First-principles data

Task: estimate the rev-vdW-DF2//r2SCAN+rVV10 result for GaMe3 adsorbed on bare amorphous Al2O3 (coverage 0.90 per nm², reacted: split into GaC2H6 (on O) and CH3 (on Al), 1 Ga-C bond opened) (remark: not checked against measurements; one small patch, and a learned potential made the glass; other products may be lower).
Answer: reactive chemisorption energy, gas-phase reference (negative = exothermic) -2.18 eV

Task: estimate the RPBE-D3//r2SCAN+rVV10 result for XeF₂ adsorbed on GaN(0001) with OH on 3/4 of the top Ga atoms and H₂O on the remaining 1/4 (coverage 0.95 per nm², reacted: split into Xe (unbound) and 2 × F (on Ga), 2 Xe-F bonds opened) (remark: not checked against measurements; the slab has an unscreened polarization field; the surface is metastable, as it has a lower form; other products may be lower).
Answer: reactive chemisorption energy, gas-phase reference (negative = exothermic) -0.23 eV

Q: What does ωB97M-V//r2SCAN+rVV10 give for SiHMe3 adsorbed on bare bixbyite Y2O3(111) (coverage 0.52 per nm², reacted: split into SiC3H9 (on O) and H (on Y), 1 Si-H bond opened) (remark: not checked against measurements; other products may be lower)?
A: The reactive chemisorption energy, gas-phase reference (negative = exothermic) is -2.32 eV.